First-principles data

r2SCAN meta-GGA gives substitutional arsenic on the tellurium site (next to 3 Hf) in a sheet of TiHf2Se2Te4 (1/12 substitution) a workfunction of 5.36 eV.